Simulation summary

At the transition-state theory on r2SCAN+rVV10 (no better than guessing on published processes) level, the initial uptake of RuO4 with no inhibitor on W(110)-(2×1)-O (0.5 ML, threefold hollows) vs. amorphous SiO2 with 4.1 OH nm⁻² (precursor at 10 Pa) (remark: this method missed its lab check on sticking probabilities; first steps on ideal surfaces, not a film's selectivity; one patch of a glass that a learned potential made; the limits are for a further step that takes 1 s or no time; the slab has a lower form; this approach missed its lab check on selectivity; uptake on O-covered W may be too high) shows a lower limit of log10 of the uptake rate on oxygen-covered tungsten over that on SiO2 at 150 °C of 11.3, a lower limit of log10 of the uptake rate on oxygen-covered tungsten over that on SiO2 at 250 °C of 10.0, a lower limit of log10 of the uptake rate on oxygen-covered tungsten over that on SiO2 at 350 °C of 9.1, an upper bound on log10[r(O/W)/r(SiO2)] at 150 °C of 23.4, an upper bound on log10[r(O/W)/r(SiO2)] at 250 °C of 22.0 and an upper bound on log10[r(O/W)/r(SiO2)] at 350 °C of 21.1.